thermal ALD of NiSi2 on Si-terminated NiSi2(111) from Ni(CH2CHCH2)2, then SiH3Cl (doses: 10 Pa for 2 s then 100 Pa for 10 s, with 5 s purges) was studied in a mean-field microkinetic model on RPBE//rev-vdW-DF2 (worse than guessing on published processes) (remark: this model missed its lab check; growth from the precursor alone may be false; the model has no sink for the precursor's carbon, so any that stays limits growth; saturation is unsure, as dense layers rebuild the surface; unlimited, CVD-like growth from an endless supply of gas, off the film's composition), where its net Ni growth per cycle (400 °C) equals 1200 atoms/nm² and its net Si growth per cycle (400 °C) equals 0.024 atoms/nm².

Within a mean-field microkinetic model on r2SCAN+rVV10//rev-vdW-DF2 (worse than guessing on published processes), thermal ALD growth of NiSi on the Ni/Si-terminated (111) surface of NiSi from nickel N,N'-dimethylacetamidinate, Ni(Me-amd)2, followed by SiH$_{4}$ (doses: 10 Pa for 2 s then 100 Pa for 10 s, with 5 s purges, Me-amd: N,N'-dimethylacetamidinate) (remark: this model missed its lab check; growth from the precursor alone may be false; the precursor already loosens a ligand as it lands; the model has no sink for the precursor's carbon, so any that stays limits growth; saturation is unsure, as dense layers rebuild the surface; unlimited, CVD-like growth from an endless supply of gas, off the film's composition, with solid C favoured; the cycles swing, perhaps falsely, and their mean is taken) is found to have a net Ni growth per cycle (200 °C) of 0.49 atoms/nm² and a net Si growth per cycle (200 °C) of 0.24 atoms/nm².

Within a mean-field microkinetic model on optB88-vdW//rev-vdW-DF2 (worse than guessing on published processes), the Ni$_{2}$Si thermal ALD recipe (first pulse: Ni(PF$_{3}$)$_{4}$, second pulse: Si$_{2}$H$_{6}$, substrate: Ni-terminated δ-Ni$_{2}$Si(100), axis convention: b < a < c) (doses: 10 Pa for 2 s then 100 Pa for 10 s, with 5 s purges) (remark: this model missed its lab check; growth from the precursor alone may be false; saturation is unsure, as dense layers rebuild the surface; unlimited, CVD-like growth from an endless supply of gas, off the film's composition) is found to have a net Ni growth per cycle (400 °C) of 0.37 atoms/nm² and a net Si growth per cycle (400 °C) of 0.74 atoms/nm².